Computed values

* adsorbate-free cubic-phase TaN(100) with structural distortion, Si atom (bonded to 2 H and 2 N, and to N of the surface) of intact adsorbed SiH2(NHtBu)2, at a coverage of 0.65/nm²: PBEsol ΔSCF on r2SCAN+rVV10 geometries (remark: not checked against measurements; the thin slab distorts; the surface is metastable, as it has a lower form; the slab is probably too thin, so it may be 0.4 eV off) core-level Si 2p3/2 binding-energy shift (relative to Si bonded to 2 H and 2 N in gaseous SiH2(NHtBu)2, after adding the adsorbate-free surface's work function) -0.52 eV
* Si(100)-(2×1), with one NH2 and one H on each dimer, and every NH2 on the same side of the row, Si atom (bonded to 4 Cl, and to N of the surface) of intact adsorbed SiCl4, coverage 0.85 per nm²: PBEsol ΔSCF on r2SCAN+rVV10 geometries (remark: not checked against measurements; less sure, as electrons probably drifted into a level that the hole pulls down) ΔEB(Si 2p3/2) relative to Si bound to 4 Cl in SiCl4(g) -2.71 eV
* α-cristobalite SiO2(101) surface with 4.9 F atoms per nm², Si atom (bonded to 2 N and 2 C) of intact adsorbed SiMe2(NMe2)2, at a coverage of 0.61/nm²: PBEsol ΔSCF on r2SCAN+rVV10 geometries (remark: not checked against measurements) XPS chemical shift of Si 2p3/2 relative to silicon bonded to 2 N and 2 C in gaseous BDMADMS 1.34 eV
* clean Ta(110), Si atom (in F3Si; bonded to 3 F, and to Ta of the surface) of reacted SiF4 (split into F3Si (on Ta) and F (on Ta)), at a coverage of 0.81/nm²: r2SCAN ΔSCF on r2SCAN+rVV10 geometries (remark: not checked against measurements; other products may be lower) XPS chemical shift of Si 2p3/2 vs. Si bonded to 4 F in SiF4(g) (adsorbate-free surface work function added) -5.25 eV, silicon 2p3/2 chemical shift (initial-state part, relative to silicon bonded to 4 F in SiF4 vapour, after adding the work function of the surface without adsorbates) -0.93 eV, final-state (FS) term of the Si 2p3/2 CLS (ref. Si bound to 4 F in SiF4 gas, adsorbate-free surface WF added) -4.32 eV
* bare TiN(100), Si atom (in SiH3; bonded to 3 H, and to 2 Ti of the surface) of the adsorbed product of the step SiH4 → SiH3* + H*, coverage 0.86 per nm²: RPBE ΔSCF on r2SCAN+rVV10 geometries (remark: not checked against measurements; the program warned about the relaxation's electronic state; the product may have lower forms) XPS chemical shift of Si 2p3/2 vs. Si bonded to 4 H in SiH4(g) (adsorbate-free surface work function added) -4.78 eV
* hydroxylated α-Al2O3(0001), with 15.3 bridging OH per nm², Si atom (in Cl4Si2; bonded to 3 Cl and Si) of the adsorbed product of the step O-H* + O-Si(SiCl3)Cl2* → (O)2Si(SiCl3)Cl* + HCl (earlier: Si2Cl6 binds at O-H and loses Cl as HCl; SiCl3 = trichlorosilyl), coverage 0.73 per nm²: r2SCAN ΔSCF on r2SCAN+rVV10 geometries (remark: not checked against measurements; the product may have lower forms) Si 2p3/2 binding energy shift relative to Si bonded to 3 Cl and Si in gas-phase Si2Cl6 -2.14 eV, initial-state contribution to the Si 2p3/2 core-level shift relative to Si bonded to 3 Cl and Si in gas-phase Si2Cl6 -1.33 eV, core-hole screening contribution to the Si 2p3/2 binding energy shift with respect to Si bound to 3 Cl and another Si in gaseous Si2Cl6 -0.81 eV
* Ir(111)-(2×2) with 0.25 ML of O in fcc sites, Si atom (bonded to 2 H and 2 N) of intact adsorbed SiH2(NMe2)2, at a coverage of 0.98/nm²: RPBE ΔSCF on r2SCAN+rVV10 geometries (remark: not checked against measurements; at best metastable, as a reacted form is lower) core-level Si 2p3/2 binding-energy shift (relative to Si bonded to 2 H and 2 N in gaseous SiH2(NMe2)2, after adding the adsorbate-free surface's work function) 0.12 eV
* clean Pd(111), Si atom (in Cl3Si; bonded to 3 Cl, and to 3 Pd of the surface) of reacted SiHCl3 (split into Cl3Si (on Pd) and H (on Pd)), at a coverage of 0.95/nm²: RPBE ΔSCF on r2SCAN+rVV10 geometries (remark: not checked against measurements; other products may be lower) ΔBE(Si 2p3/2) vs. Si bonded to H and 3 Cl in SiHCl3(g) (adsorbate-free surface work function added) -3.20 eV